{"formula": "K3TaNb2O9", "sg": "#99", "case": "neutral Nb vacancy (site 1 of 2), 30 atoms per supercell", "xc": "GGA-PBE", "mean outward displacement of first-shell atoms from the defect site [Å]": 0.133, "maximum atomic displacement in the host lattice [Å]": 0.286}
{"formula": "YScAl2N4", "sg": "#47", "xc": "PBE+D2", "formation energy per atom [eV per atom]": -1.29}